{"formula": "interstitial-type H defect near the interface of a monoclinic ZrO2(001) layer on non-crystalline SiO2", "case": "6.8 Å inside a-SiO2 from interface 2, coordinated by 1 O (q = +1) or 1 Si (q = -1)", "xc": "r2SCAN", "remark": "one site in one model; a metastable level in HSE06; its depth differs with its charge; the same calculation in HSE06 missed its lab check", "transition level above valence band of monoclinic ZrO2 (+1/0) [eV]": 4.08}